DFT results

Within r²SCAN, ordered Al0.25In0.75P0.5As0.25Sb0.25 [P1] (under uniaxial strain of +2% in the [010] direction) is found to have a ΔE vs. the undeformed cell of 2.039 meV atom⁻¹ and a uniaxial normal stress (compression negative) of 1.234 GPa.
Within HSE06, Al2BiLaO6 [Imm2] (under uniaxial strain of -1.5% in the [100] direction) is found to have a lattice parameter a of 5.285 Å, a b of 7.564 Å, a lattice parameter c of 5.418 Å, a volumetric mass density of 7.633 g cm⁻³, a mean distance to the closest neighbouring atom of 1.975 Å and a shortest Bi–X distance (X in the first shell) of 2.346 Å.
Bi2TlAg3O6 [C2/m] was studied in PBEsol, where its electron effective mass equals 0.69 m₀.
Within r²SCAN, CuNiIrBa [R3m] is found to have a lattice parameter a of 4.237 Å, a lattice parameter c of 16.20 Å, a volumetric mass density of 8.940 g cm⁻³, a mean distance to the closest neighbouring atom of 2.582 Å, a shortest Ni–X distance (X in the first shell) of 2.452 Å and a maximum first-shell bond length around nickel of 2.507 Å.
Within HSE06, ordered CdPbSe0.5S1.5 [C2] (remark: without LO-TO splitting) is found to have a highest-frequency Γ mode without LO–TO splitting of 246 cm^-1.
Ge3Si [R3m] was studied in AM05, where its computed VBM–CBM gap equals 0.32 eV.
Within PBEsol, Cu2InGaTe4 [I-42m] is found to have an atomic volume of 28.1 Å^3/atom.
Within AM05, YAsTe [P4/nmm] (at 4.5 GPa) is found to have a mean density of states in a window of roughly ±0.2 eV centred on E_F of 0.332 states/eV per atom.